{"formula": "rhombohedral lead fluorosilicate", "sg": "R-3, rhombohedral", "xc": "r2SCAN", "calculated density [g/cm^3]": 6.06, "cohesive energy E_c [eV per atom]": 4.75}